First-principles data

Formula, Symmetry, Theory, Highest polar longitudinal optical phonon frequency [cm-1]
CaMg3Si4O12, C2, r²SCAN, 1125